Simulation summary

With DFT-PBEsol, we obtain for cubic Ag4OS (space group P-43m) a volume of 20.8 Å³/atom.